DFT results

1. interstitial O in amorphous In-Ga-O with an In/Ga atomic ratio of 1/1, at a site where it rests at charge 0 as a peroxide ion, with O bonded to Ga at 2.00 Å, In at 2.16 Å, and O bonded to In at 2.22 Å, In at 2.34 Å, In at 2.53 Å: HSE06 (relaxed in HSE06) (remark: a learned potential made the glass; not checked against measurements, and a related check on crystals missed; the RPA puts such levels lower in energy; one site in one model; includes a lasting rearrangement of the glass) (-2/0) level's depth below the conduction band minimum 1.24 eV
2. product complex of the gas-phase ligand exchange Rh(hfac)(CO)2 + BH3 → RhH(CO)2 + BH2OC(CF3)(CHC(CF3)(O)), singlet; hfac: hexafluoroacetylacetonate: ωB97M-V//ωB97X-D3(BJ) (remark: not checked against measurements) enthalpy relative to the separated reactants at 298 K -81.3 kJ/mol
3. V_O + 2F defect close to the orthorhombic HfO$_{2}$(100)/amorphous SiO$_{2}$ interface, 0.7 Å into the orthorhombic HfO2 from interface 1: HISS (remark: one site in one model; a lower state of another sort isn't counted; includes a wider rearrangement of the stack; not checked against measurements) passivation ΔE (exothermic negative) for atom exchange with F$_{2}$ molecules, Fermi level at mid-gap in orthorhombic HfO$_{2}$ -7.10 eV, passivation reaction energy (negative if exothermic) from 2 HF, releasing H2 (Fermi level at mid-gap of orthorhombic HfO2) -1.02 eV
4. elementary step Mo(CH$_{2}$CHCH$_{2}$)$_{3}$(CH$_{2}$CHCH)* → Mo(CH$_{2}$CHCH$_{2}$)$_{3}$* + CH$_{2}$CHCH* on Mo(110) at an O precoverage of 9.1 nm⁻², 1.75 nm² cell: RPBE//rev-vdW-DF2 (remark: this method puts whole depositions too far uphill) Δ$_{r}$E for separately adsorbed species -0.68 eV
5. GaN, vacancy–Zn complex (V$_{\mathrm{N}}$–Zn$_{\mathrm{Ga}}$), in its lowest form at each charge: HSE06 (remark: not checked against measurements) ΔE$_{f}$ (q = +2, E$_{F}$ = E$_{VBM}$) at a hydrostatic volume change ΔV/V$_{0}$ = -1.5% 200 meV, ΔE$_{f}$ (q = +2, E$_{F}$ = E$_{VBM}$) at a hydrostatic volume change ΔV/V$_{0}$ = +1.5% -204 meV, ΔE$_{form}$ (-2% biaxial strain, (001) plane, q = +2, E$_{F}$ at VBM) 498 meV, ΔE$_{form}$ (+2% biaxial strain, (001) plane, q = +2, E$_{F}$ at VBM) -314 meV, ΔE$_{form}$ (-1% strain, uniaxial stress ∥ [100], q = +2, E$_{F}$ at VBM, most stable orientation) 157 meV, ΔE$_{form}$ (+1% strain, uniaxial stress ∥ [100], q = +2, E$_{F}$ at VBM, most stable orientation) -38 meV
6. amorphous-phase Ta$_{3}$N$_{5}$, reaction Ta-N + NH3 → Ta-NH2 + H-N of one molecule with one Ta-N bond, mean over 3 typical bonds: PBE0-D3(BJ) on r2SCAN+rVV10 geometries (remark: the same calculation in r2SCAN+rVV10 missed its lab check on reaction energies; a learned potential made the glass; the search is unsure in glasses with a metal; at some sites the attacked bond doesn't fully break; at some sites the search may have missed a lower form) net reaction energy E$_{rxn}$ (reference: molecule in vacuum and empty glass matrix, negative values favorable) 1.18 eV
7. Re adatom on free-standing O-doped 1H-WSe$_{2}$ monolayer (one upper-face Se replaced by O): rev-vdW-DF2 on r2SCAN+rVV10 geometries (remark: the same calculation in r2SCAN+rVV10 missed its lab check; a lower state that displaces an atom of the sheet isn't counted) binding strength at the deepest site, measured from the isolated atom (positive if bound) 2.91 eV, most favourable site energy, adatom on the perfect sheet taken as zero -1.96 eV
8. Ga$_{2}$O$_{3}$ with an amorphous structure, O atom (bonded to 3 Ga; 3.82 Å from the defect) at an O vacancy (charge +2; the missing O was bonded to 3 Ga; nearest metals Ga at 2.4 Å, Ga at 2.7 Å, Ga at 2.8 Å, Ga at 3.0 Å and Ga at 3.0 Å): r2SCAN (remark: such values missed their lab check; a learned potential made the glass) ¹⁷O quadrupole coupling C_Q (eQV_zz/h) 5.90 MHz, EFG tensor asymmetry 0.62
9. reaction Si3H8* → SiH3SiH2* + SiH3* on Co/Si-terminated CoSi(100) precovered with 1.9 (EtCp) per nm², 1.56 nm² cell: optB88-vdW//rev-vdW-DF2 (remark: the same calculation in rev-vdW-DF2 missed its lab check on clean surfaces' barriers) reverse activation barrier from the separately adsorbed products 1.29 eV, E$_{a}$,app (from the gas-phase reactant) -2.25 eV
10. aqueous cleavage of the Ge-Ge bond of Ge(OH)2-Ge on an edge of a ten-atom cage cut from germanium and capped with H, as on a (100) face (a cluster model of germanium) by water, 3 further explicit waters, in pure water, an alternative to the lowest path found, direct path with no adduct: ωB97M-V/C-PCM//B3LYP-D4 (remark: this method missed its lab check; ωB97M-V's barriers for Ge and SiGe are far above those from measured etch rates) Δ‡G at 25 °C (greatest increase from the reactants or any preceding local minimum) 125.2 kJ/mol
11. a shorted capacitor of wurtzite AlN (0001) between Pt(111) electrodes, 8 cation planes thick, fcc Pt strained to fit the film, abrupt single-domain model, with 1 N added for each outermost cation at its top interface, polarized toward the top interface, at the interface that the polarization points toward: r2SCAN+rVV10 (remark: not checked against measurements; an electrode reconstructed) areal density of N-N bonds 4.0 per nm², shortest length of N-N bonds 1.30 Å, mean length of N-N bonds 1.30 Å
12. amorphous In-Ga-Zn oxide (In:Ga:Zn = 3:2:1), Ga atom (bonded to 5 O; 3.70 Å from the defect) at an O vacancy holding one H (charge +1; as H on metal; the missing O was bonded to 2 In, 1 Ga and 1 Zn; nearest metals Ga at 1.9 Å, Zn at 2.1 Å, In at 2.3 Å, In at 2.7 Å and In at 3.2 Å): LAK on r2SCAN geometries (remark: such values missed their lab check; a learned potential made the glass) C_Q(⁷¹Ga) 26.5 MHz
13. otherwise H-covered Ge(110), reaction I* + H* → HI(g) (recombinative desorption) at two top atoms that face each other across a trough (Ge-I and Ge-H), 1.36 nm² cell: r2SCAN+rVV10 (remark: this method missed its lab check on barriers; no saddle was found) activation energy 2.66 eV
14. rhombohedral BaTiO3 (R3m), Ir on Ti's site: DD-RSH-CAM (remark: a charge may not be stable) zero-phonon line energy E$_{ZPL}$ for capture of an electron by the defect with charge 0 2.79 eV, Franck–Condon shift for electron capture at charge 0 1.00 eV, average vibrational quantum for electron capture by a centre of charge 0 77 meV, HR factor S, lower limit (e⁻ capture, charge state 0) 13.1, classical energy barrier to non-radiative electron capture by the defect in charge state 0 0.79 eV, emission peak energy for radiative electron capture in charge state 0 1.78 eV
15. cubic La$_{2}$O$_{3}$, Au at an interstitial site: DD-RSH-CAM (remark: this charge state isn't settled) Au–O nearest-neighbour bond length for charge +5 2.00 angstrom, Au–O nearest-neighbour bond length for charge +4 2.00 angstrom, Au–O nearest-neighbour bond length for charge +3 2.01 angstrom, Au–O nearest-neighbour bond length for charge +1 1.98 angstrom, Au–O nearest-neighbour bond length for charge -2 2.52 angstrom, Au–O nearest-neighbour bond length for charge -3 2.52 angstrom
16. tetragonal SrTiO3 (I4/mcm), Ir on Ti's site, charge +2, spin 3/2, about C1 symmetry, nucleus: O with 1 Ir at 1.89 Å, 1 Ti at 2.13 Å and 2 Sr at 2.72 to 2.76 Å, 1.89 Å from the atom with the most spin: r2SCAN on HSE06 geometries (remark: some of the distortion may be the host's own; in a test radical the isotropic part was over 25% off the all-electron value) isotropic ¹⁷O hyperfine constant A$_{iso}$ -9.03 MHz, ¹⁷O anisotropic hfi parameter (A∥ − a)/2 6.27 MHz
17. (-111)-oriented monoclinic ZrO$_{2}$ after surface hydroxylation (4.5 × 10¹⁴ OH/cm² in bridging sites), C atom (bonded to 3 H and C) of intact adsorbed Si(nPr)(OMe)3, coverage 0.75 per nm²: HSE06 ΔSCF on r2SCAN+rVV10 geometries (remark: not checked against measurements; a bond of the surface opens) core-level C 1s binding-energy shift (relative to C bonded to 3 H and C in gaseous Si(nPr)(OMe)3) -0.07 eV
18. adsorbate-free Cu (100) facet, adsorbed product of the step ZnEt2 → ZnEt* + Et*, coverage 0.99 per nm²: r2SCAN on r2SCAN+rVV10 geometries (remark: the product may have lower forms) WF after adsorption 4.33 eV
19. amorphous SiO$_{2}$ with a surface OH density of 4.1 nm⁻², band of the bend of OH bonded to Si (mixed with the motion of the slab's own bonds; Si-O stretch of OH bonded to Si; the 2nd highest in wavenumber of 3 such; one mode per cell) at the reacting site before the step O-H* + SiMe3(NMe2) → O-SiMe2(NMe2)* + CH4, 1.5 nm² cell: rev-vdW-DF2 (remark: such values missed their lab check in r2SCAN+rVV10; one small patch, and a learned potential made the glass; less sure, as it couples to atoms that were held) harmonic frequency ω 851 cm^-1
20. AsGa, Si–Si complex (Si$_{\mathrm{As}}$–Si$_{\mathrm{As}}$), charge -1, spin 1/2, about C2v symmetry, nucleus: As with 4 Ga at 2.45 to 2.46 Å, 4.01 Å from the atom with the most spin, mean of 2 alike: r2SCAN on HSE06 geometries (remark: probably depends on the cell's size; rough, as it's sensitive to the k-mesh; the isotropic part lacks core polarization; in a test radical the isotropic part was over 25% off the all-electron value) ⁷⁵As isotropic hyperfine coupling constant a$_{iso}$ -1.88 MHz, b(⁷⁵As) (anisotropic hf term, A∥ = a + 2b) 6.37 MHz
21. Ta(110) surface, no adsorbates or surface termination groups, reaction AlMe3 → AlMe2* + Me* (dissociative adsorption), 1.23 nm² cell: transition-state theory on r2SCAN+rVV10 (remark: this method missed its lab check on barriers; a barrierless path may exist; a lower path may exist) log10 of the rate coefficient in s⁻¹ for crossing the barrier out of the adsorbed state at 100 °C 11.3, log10 of the rate coefficient in s⁻¹ for crossing the barrier out of the adsorbed state at 200 °C 11.6, log10 of the rate coefficient in s⁻¹ for crossing the barrier out of the adsorbed state at 300 °C 11.8, log10 of the rate coefficient in s⁻¹ for crossing the barrier out of the adsorbed state at 400 °C 12.0
22. InAl3P4 (P-43m), Ca on Al's site, an ordered alloy, with the pure elements as reservoirs: HSE06 (remark: not checked against measurements) formation energy (E$_{F}$ = E$_{g}$/2) 0.79 eV, most stable charge state with the Fermi level at midgap -1 e, ΔE$_{f}$(q = -1) with the Fermi energy at the VBM 2.00 eV
23. single Os atom adsorbed on Rh(110): r2SCAN+rVV10 (remark: this method missed its lab check on metal adatoms; functionals disagree on its spin; the slab's magnetism may be an artefact) adsorption energy relative to the free atom (negative = bound) -6.548 eV
24. Ir(111), with a quarter layer of O in fcc hollows (2×2), C atom (bonded to 2 O and C) of intact adsorbed EtCOOH, coverage 0.98 per nm²: r2SCAN ΔSCF on r2SCAN+rVV10 geometries (remark: its lab check passed, but had no case like this; at best metastable, as a reacted form is lower) binding energy of the C 1s photoemission line (zero at the Fermi level, calibrated using one measured line) 287.64 eV